| Crystal | System | Method | Remark | Hf 4f7/2 core ionization energy (relative to the vacuum level of the surface with no adsorbate, calibrated using one experimental peak) [eV] |
|---|---|---|---|---|
| bare monoclinic-phase HfO2 (-111) substrate | surface Hf atom (bonded to 6 O, and to N of the adsorbate; 0.8 Å below the adsorbate-free surface's top heavy atom) beside the adsorbed product of the step SiH(NMe2)3 → SiH(NMe2)2* + NMe2*, 0.76 nm⁻² coverage | HSE06 ΔSCF on r2SCAN+rVV10 geometries | its lab check passed, but had no case like this; its calibration, in a metal, may not carry over; the product may have lower forms; less sure for a transition metal in a compound | 21.33 |